Computed values

According to BEEF-vdW, a sheet of HfSTe (P2/m) (1-layer-thick film) has a work function of 5.18 eV.
At the r2SCAN+SOC level, an Au2InLu2(100) slab (P4/mbm) (11.6 Å slab) shows a work function of 3.70 eV.
At the r2SCAN+SOC level, a Rh3Ru(111) slab (Pm-3m) (8.7 Å slab) shows a work function of 5.12 eV.
At the HSE level, a CaGeTa(101) slab (P4/nmm) (3.6 Å slab) shows a work function of 2.38 eV.